Ni(iPr-amd)2 adsorbed on Al/Ni-terminated NiAl(110) precovered with 21.9 Ni per nm², 1.64 nm² cell, iPr-amd: N,N'-diisopropylacetamidinate
functional: optB88-vdW//rev-vdW-DF2
remark: the same calculation in rev-vdW-DF2 missed its lab check on clean surfaces
chemisorption or physisorption energy (negative if bound): -4.81 eV

atomic Cl adsorbed on Ni-terminated δ-Ni2Si(100) (axes b < a < c) precovered with 3.8 SiCl per nm², 1.05 nm² cell
functional: rev-vdW-DF2
remark: this method missed its lab check on clean surfaces
chemisorption or physisorption energy (negative if bound): -3.38 eV
E<sub>ads</sub> − E<sub>ads</sub>(clean surface), positive if weaker: 0.19 eV

Al(CH3CH(CH2)CH3)3 adsorbed on Al-terminated RuAl(100) precovered with 3.7 Cl per nm², cell cross-section 1.61 nm^2
functional: RPBE//rev-vdW-DF2
remark: the same calculation in rev-vdW-DF2 missed its lab check on clean surfaces
chemisorption or physisorption energy (negative if bound): 0.77 eV
E<sub>ads</sub> − E<sub>ads</sub>(clean surface), positive if weaker: 0.57 eV

HCOOH adsorbed on Ru(10-15) precovered with 1.2 dmbd per nm², 1.69 nm² cell, dmbd: 2,3-dimethylbutadiene
functional: RPBE//rev-vdW-DF2
remark: the same calculation in rev-vdW-DF2 missed its lab check on clean surfaces; an adsorbed state may be short-lived
chemisorption or physisorption energy (negative if bound): -0.48 eV

O-precovered Ir(111) (9.7 O per nm²) with adsorbed N<sub>2</sub>, cell cross-section 1.03 nm^2
functional: optB88-vdW//rev-vdW-DF2
remark: the same calculation in rev-vdW-DF2 missed its lab check on clean surfaces; the search may have missed a lower arrangement of the layer
chemisorption or physisorption energy (negative if bound): -0.19 eV

adsorption structure of C<sub>2</sub>H<sub>4</sub> on bare, non-hydroxylated m-HfO<sub>2</sub>(001), coverage 0.95 × 10¹⁴ cm⁻², molecular state
functional: ωB97M-V//r²SCAN+rVV10
remark: the surface is metastable, as it has a lower form; a bond of the surface opens
E<sub>slab</sub>+ads − E<sub>slab</sub> − E<sub>ads</sub>,free: -1.28 eV

SiH3(NiPr2) adsorbed on hydroxylated β-Ga2O3(010), with 5.8 terminal OH and 5.8 bridging OH per nm², coverage 0.73 per nm², intact
functional: r²SCAN+rVV10
remark: not checked against measurements
E<sub>slab</sub>+ads − E<sub>slab</sub> − E<sub>ads</sub>,free: -0.90 eV

NiCl<sub>2</sub> adsorbed on the (111) face of NiSi terminated by both nickel and silicon and already bearing 2.6 silicon adatoms per square nanometer, cell cross-section 1.16 nm^2
functional: optB88-vdW//rev-vdW-DF2
remark: the same calculation in rev-vdW-DF2 missed its lab check on clean surfaces; it may split as it lands
chemisorption or physisorption energy (negative if bound): -3.55 eV
E<sub>ads</sub> − E<sub>ads</sub>(clean surface), positive if weaker: 0.49 eV

BCl<sub>3</sub> on AlN(0001), top Al atoms three-quarters OH-terminated and one-quarter H<sub>2</sub>O-terminated, coverage 1.00 × 10¹⁴ cm⁻², molecular state
functional: r²SCAN+rVV10
remark: not checked against measurements; the slab has an unscreened polarization field; the surface is metastable, as it has a lower form; a bond of the surface opens
E<sub>slab</sub>+ads − E<sub>slab</sub> − E<sub>ads</sub>,free: -1.92 eV

(CH3)2NNH2 on Cp-precovered Mo(110) (2.3 Cp/nm²), lateral cell area: 1.75 nm²
functional: rev-vdW-DF2
remark: this method missed its lab check on clean surfaces
chemisorption or physisorption energy (negative if bound): -1.11 eV

atomic Cl adsorbed on Al/Co-terminated CoAl(110) precovered with 17.6 Co per nm², 0.91 nm² cell
functional: RPBE//rev-vdW-DF2
remark: the same calculation in rev-vdW-DF2 missed its lab check on clean surfaces; may include the slab's own magnetism
chemisorption or physisorption energy (negative if bound): -3.39 eV
E<sub>ads</sub> − E<sub>ads</sub>(clean surface), positive if weaker: -0.15 eV

adsorbed HCl on Si-terminated NbSi<sub>2</sub>(10-12) carrying 9.1 pre-adsorbed Cl per nm², cell cross-section 1.53 nm^2
functional: r²SCAN+rVV10//rev-vdW-DF2
remark: the same calculation in rev-vdW-DF2 missed its lab check on clean surfaces; the surface itself rearranges; the layer rearranges into a lower form than its reference; the search may have missed a lower arrangement of the layer; may include a further rebuilding of the surface
chemisorption or physisorption energy (negative if bound): -0.18 eV
E<sub>ads</sub> − E<sub>ads</sub>(clean surface), positive if weaker: 0.05 eV